Computed values

Pd2AgCuIn(11-20) in R3m, 7.2 Å thick film by N12 (remark: doubtful) -> density of states within about 0.2 eV of the Fermi energy 0.481 states/eV per atom
Pt4In(100) in I4/m, 9.4 Å thick film by r2SCAN+SOC -> density of states within about 0.2 eV of the Fermi energy 0.822 states/eV per atom
CoCu5Al4(010) in C2/m, 7.9 Å thick film by r2SCAN -> density of states within about 0.2 eV of the Fermi energy 0.405 states/eV per atom, maximum spin magnetic moment on a single atom 1.891 μB
RhCoNiAl3 in P3m1, (11-20) surface, 8.2 Å film by r2SCAN -> density of states within about 0.2 eV of the Fermi energy 0.452 states/eV per atom, DOS spin polarization near EF 1.35 %, maximum spin magnetic moment on a single atom 1.321 μB
Zr4C3P in R-3m by OFR2 -> density of states within about 0.2 eV of the Fermi energy 0.165 states/eV per atom
TiCo6Si6(10-11) in P6/mmm, 10.9 Å thick film by PBEsol -> density of states within about 0.2 eV of the Fermi energy 0.682 states/eV per atom, maximum spin magnetic moment on a single atom 0.000 μB
CrP2, (100) film, about 7 Å thick, with W for the outermost Cr by HSE06 -> density of states within about 0.2 eV of the Fermi energy 0.313 states/eV per atom
PdAl, (110) film, approximately 10 Å thick, with Ga on the outermost Al sites by r2SCAN (remark: doubtful) -> density of states within about 0.2 eV of the Fermi energy 0.415 states/eV per atom
Ta5W4Pt(101) in P4/mmm, 12.7 Å thick film by HSE06 -> density of states within about 0.2 eV of the Fermi energy 0.543 states/eV per atom
ordered MoSe1.5Te0.5 in Pm, sheet, 2-layer stack by r2SCAN+rVV10 -> density of states within about 0.2 eV of the Fermi energy 0.146 states/eV per atom
MgInAl(100) in P4/nmm, 9.3 Å thick film by HSE06 (remark: doubtful) -> density of states within about 0.2 eV of the Fermi energy 0.350 states/eV per atom
ScHfAu4 in C2/m by r2SCAN -> density of states within about 0.2 eV of the Fermi energy 0.178 states/eV per atom